Q: What does r2SCAN+rVV10 give for ZrH₂ (101) grown on InF₃ (0001), fit 2 (remark: this method failed a lab check: work of separation)?
A: The interfacial work of separation is 1.24 J/m².